DFT results

With LDA, we obtain for YSc4GaN6 in P-3m1, No. 164 a volume of 11.1 Å³/atom. With optB88-vdW, we obtain for Ge2P3N in P21, No. 4 a volume of 17.5 Å³/atom.